DFT results

Compound; System; Method; Remark; Highest filled level relative to the polar Pca21 phase's (aligned at the anions) [eV]; Lowest empty level relative to the polar Pca21 phase's (aligned at the anions) [eV]
monoclinic (P21/c) Hf0.5Zr0.5O2 with Mg on 3.12% of the cation sites and Ta on 6.25% of the cation sites; stress-free, one quasi-random Zr15Hf14Ta2MgO64 cell; HSE06 on r2SCAN+rVV10 geometries; not checked against measurements; 0.00; -0.13
tetragonal (P42/nmc) ZrO2 with Eu on 12.5% of the cation sites and compensating vacancies on 3.12% of the O sites; stress-free, one quasi-random Zr28Eu4O62 cell; HSE06 on r2SCAN+rVV10 geometries; "not checked against measurements; a more distorted form of the stress-free polar phase is lower; 4f levels left out"; -0.05; 0.49
tetragonal P42/nmc ZrO₂ with Ge and Ti substituting 6.25% and 6.25% of the cations, respectively; stress-free, one quasi-random Zr28Ge2Ti2O64 cell; HSE06 on r2SCAN+rVV10 geometries; "not checked against measurements; the polar phase is strongly distorted"; 0.04; -0.15
non-polar orthorhombic (Pbcn) HfO2 with Al on 6.25% of the cation sites and V on 6.25% of the cation sites; stress-free, one quasi-random Hf28Al2V2O64 cell; HSE06 on r2SCAN+rVV10 geometries; not checked against measurements; -0.18; -0.03
antipolar orthorhombic Pbca Hf₀.₅Zr₀.₅O₂ with a terbium cation fraction of 18.8% and a compensating oxygen-vacancy concentration of 4.69% of O sites; stress-free, one quasi-random Hf13Zr13Tb6O61 cell; HSE06 on r2SCAN+rVV10 geometries; "not checked against measurements; the polar phase is strongly distorted; a more distorted form of the stress-free polar phase is lower; the antipolar phase is strongly distorted; a more distorted form of the stress-free antipolar phase is lower; 4f levels left out"; 0.02; 0.11
O-deficient, Ag-doped monoclinic HfO₂ (P21/c), 6.25% of cation sites holding Ag and 4.69% of O sites empty for charge neutrality; stress-free, one quasi-random Hf30Ag2O61 cell; HSE06 on r2SCAN+rVV10 geometries; not checked against measurements; 0.11; 0.01
antipolar orthorhombic (Pbca) Hf0.5Zr0.5O2 with Si on 3.12% of the cation sites and uncompensated vacancies on 3.12% of the O sites; stress-free, one quasi-random Zr16Hf15SiO62 cell; HSE06 on r2SCAN+rVV10 geometries; "not checked against measurements; an electronic state is unsure"; 0.35; -0.38